* O vacancy with added 2 H near the interface of amorphous SiO2 on amorphous InGaZnO4 (model 2), 5.7 Å into the a-SiO2 from interface 1: HSE06 (remark: one site in one model; a metastable level; the passivant doesn't stay bonded at the defect; this method missed its lab check) thermodynamic transition level ε(+2/0) relative to the valence band maximum of amorphous InGaZnO4 1.30 eV